With r²SCAN, we obtain for the scandium chromium carbide Sc3CrC3 [Cmcm] a Sc 3d electron count per atom (filled states) of 1.7, a Cr 3d electron count per atom (filled states) of 5.0, a barycentre of the filled part of the Cr 3d band referenced to the Fermi energy of -2.66 eV, a C 2p electron count per atom (filled states) of 3.4 and a barycentre of the filled part of the C 2p band referenced to the Fermi energy of -2.77 eV.
With r²SCAN, we obtain for TiMnAl2 intermetallic [Cmcm] a Ti 3d electron count per atom (filled states) of 2.9, a barycentre of the filled part of the Ti 3d band referenced to the Fermi energy of -1.65 eV, a Mn 3d electron count per atom (filled states) of 5.8, a barycentre of the filled part of the Mn 3d band referenced to the Fermi energy of -2.99 eV, an Al 3p electron count per atom (filled states) of 2.5 and a barycentre of the filled part of the Al 3p band referenced to the Fermi energy of -3.34 eV.
Calculations on Zn3(AsO4)2 [P21/c] with r²SCAN yield an O 2p electron count per atom (filled states) of 5.1 and a centre of gravity of the occupied O 2p states with respect to the top of the valence band of -2.72 eV.
With r²SCAN+U, we obtain for MnSO4 [C2/c] a Mn 3d electron count per atom (filled states) of 5.1, a centre of gravity of the occupied Mn 3d states with respect to the top of the valence band of -2.73 eV, a S 3p electron count per atom (filled states) of 1.2, a centre of gravity of the occupied S 3p states with respect to the top of the valence band of -7.36 eV, an O 2p electron count per atom (filled states) of 4.9 and a centre of gravity of the occupied O 2p states with respect to the top of the valence band of -4.13 eV.
With r²SCAN, we obtain for K2BiIO6 [Fm-3m] a K 3p electron count per atom (filled states) of 6.0, a centre of gravity of the occupied K 3p states with respect to the top of the valence band of -11.64 eV, a Bi 6s electron count per atom (filled states) of 1.7, a centre of gravity of the occupied Bi 6s states with respect to the top of the valence band of -7.57 eV, a Bi 6p electron count per atom (filled states) of 1.2 and a centre of gravity of the occupied Bi 6p states with respect to the top of the valence band of -4.74 eV.
Calculations on the sodium cerium yttrium selenide Na3CeY3Se8 [R-3m] with r²SCAN+rVV10 yield a Ce 5d electron count per atom (filled states) of 2.2, a Ce 4f electron count per atom (filled states) of 1.0, a centre of gravity of the occupied Ce 4f states with respect to the top of the valence band of -0.49 eV, an Y 4d electron count per atom (filled states) of 1.8, a Se 4p electron count per atom (filled states) of 4.8 and a centre of gravity of the occupied Se 4p states with respect to the top of the valence band of -1.43 eV.
With r²SCAN+rVV10, we obtain for Ba3GeN [C2/m] a Ba 5p electron count per atom (filled states) of 5.9, a centre of gravity of the occupied Ba 5p states with respect to the top of the valence band of -13.90 eV, a Ge 4s electron count per atom (filled states) of 1.7, a centre of gravity of the occupied Ge 4s states with respect to the top of the valence band of -7.54 eV, a Ge 4p electron count per atom (filled states) of 3.8 and a centre of gravity of the occupied Ge 4p states with respect to the top of the valence band of -1.32 eV.
Calculations on La3Zn2In intermetallic [Cmmm] with r²SCAN yield an In 5s electron count per atom (filled states) of 1.2, a barycentre of the filled part of the In 5s band referenced to the Fermi energy of -5.32 eV, an In 5p electron count per atom (filled states) of 2.1 and a barycentre of the filled part of the In 5p band referenced to the Fermi energy of -1.40 eV.
With r²SCAN, we obtain for YThPt6 [P4/mmm] an Y 4d electron count per atom (filled states) of 2.1, a barycentre of the filled part of the Y 4d band referenced to the Fermi energy of -3.40 eV, a Th 6d electron count per atom (filled states) of 2.8, a barycentre of the filled part of the Th 6d band referenced to the Fermi energy of -3.88 eV, a Th 5f electron count per atom (filled states) of 0.7 and a barycentre of the filled part of the Th 5f band referenced to the Fermi energy of -2.88 eV.
With r²SCAN, we obtain for the tantalum ruthenium arsenide TaRuAs [P-6m2] an As 4p electron count per atom (filled states) of 3.4 and a barycentre of the filled part of the As 4p band referenced to the Fermi energy of -5.32 eV.
With r²SCAN+rVV10, we obtain for the potassium thallium mercury chloride KTlHgCl4 [P21/m] a K 3p electron count per atom (filled states) of 6.0, a centre of gravity of the occupied K 3p states with respect to the top of the valence band of -11.74 eV, a Tl 6s electron count per atom (filled states) of 2.0, a centre of gravity of the occupied Tl 6s states with respect to the top of the valence band of -2.76 eV, a Tl 6p electron count per atom (filled states) of 0.7 and a Hg 5d electron count per atom (filled states) of 10.
Calculations on K2Cu3As4O12 [C2/m] with r²SCAN+U yield a K 3p electron count per atom (filled states) of 6.0, a centre of gravity of the occupied K 3p states with respect to the top of the valence band of -11.60 eV, a Cu 3d electron count per atom (filled states) of 9.2, a centre of gravity of the occupied Cu 3d states with respect to the top of the valence band of -3.28 eV, an As 4s electron count per atom (filled states) of 0.9 and a centre of gravity of the occupied As 4s states with respect to the top of the valence band of -7.60 eV.